First-principles data

We ran r2SCAN with semicore states on an O atom (bonded to 2 In and 2 Zn at 2.01 to 2.18 Å) in amorphous InGaZnO4 of low density (4.75 g/cm³) (defect-free, quenched sample 8) (remark: such values missed their lab check; a learned potential made the glass) and found that its ¹⁷O quadrupole coupling C_Q (eQV_zz/h) is 2.40 MHz.